In$_{2}$PAs (Cm) by GFN1-xTB (tight binding) => bulk modulus 60 GPa
Al$_{2}$PAs (R3m), +1.2% equibiaxial strain in (0001) by WC => volume 22.1 Å³ per atom
ScAlN2 (R-3m), on the lattice of InAlN2 by PBEsol => lowest optical phonon at the zone centre (negative if imaginary) 169.5 cm⁻¹, mean electronic relative permittivity 8.245, long-wavelength refractive index (mean over directions) 2.871, birefringence (extraordinary less ordinary index) -0.004
AuSi2N3 (Cmc21), +2.4% biaxial strain in the (100) plane, other dimensions held by r2SCAN => calculated smallest direct gap 2.082 eV